DFT-PBEsol gives InBN2 (R3m) an electron effective mass of 0.17 m_e. PBEsol+D3 predicts that Sb$_{4}$S$_{3}$Se$_{3}$ (Pmc2$_{1}$) (uniaxial strain ε = +3.6% along [001]) has an electron effective mass of 0.36 m_e. DFT-r2SCAN gives Ge$_{9}$Si (I$\bar{4}$m2) an electron effective mass of 0.13 m_e. DFT-PBE gives Zr$_{3}$N$_{2}$O$_{3}$ (Cmc2$_{1}$) an electron effective mass of 1.30 m_e. DFT-PBE predicts that LaCuSbCl (R3m) has an electron effective mass of 1.36 m_e. GLLB-SC gives ZnCd$_{2}$Se$_{2}$Te (P3m1) an electron effective mass of 0.09 m_e. DFT-PBEsol predicts that BaMg$_{2}$P$_{2}$ (barium magnesium phosphide) (P$\bar{3}$m1) (+2.25% equibiaxial strain in (0001), other strain components zero) has an electron effective mass of 0.38 m_e. DFT-PBE predicts that HgZnS$_{2}$ (mercury zinc sulfide) (P6$_{3}$mc) has an electron effective mass of 0.06 m_e. DFT-r2SCAN gives CdSnGe$_{2}$O$_{7}$ (C2) (uniaxial strain ε = +1% along [100]) an electron effective mass of 0.27 m_e. DFT-r2SCAN predicts that ScIn2GaO6 (R3) has an electron effective mass of 0.30 m_e. DFT-r2SCAN gives germanium selenide (GeSe) (P6$_{3}$mc) (at a pressure of 2 GPa) an electron effective mass of 1.27 m_e. DFT-PBEsol gives octalithium plumbate (Li$_{8}$PbO$_{6}$) (R$\bar{3}$) (sheared by +2.25% between the [1$\bar{1}$00] and [0001] axes) an electron effective mass of 0.67 m_e.